Calculated properties

[r2SCAN+rVV10//rev-vdW-DF2] sublimation Zn4(C7H14NO2)4(Me)4(s) → Zn4(C7H14NO2)4(Me)4(g) (C7H14NO2 has SMILES CC(C)N(C(=O)[O-])C(C)C), molecular solid, SG P41, 4 f.u./primitive cell (remark: the same calculation in rev-vdW-DF2 missed its lab check on differences between like compounds): energy of sublimation in the static-lattice approximation = 183.2 kJ mol⁻¹, estimated sublimation enthalpy ΔH_sub at 298 K (static ΔE_sub − 2RT) = 178.3 kJ mol⁻¹
[r2SCAN-D4//rev-vdW-DF2] solid Cr(C10H14O)(CO)3 (C10H14O has SMILES CCOCCc1ccccc1), molecular crystal, space group P21/c, 4 formula units per primitive cell (remark: the same calculation in rev-vdW-DF2 missed its lab check on differences between like compounds): energy of sublimation in the static-lattice approximation = 120.7 kJ mol⁻¹, solid-to-gas enthalpy change at 298 K = 115.0 kJ mol⁻¹, van der Waals (D4) contribution to the static-lattice sublimation energy = 63.8 kJ mol⁻¹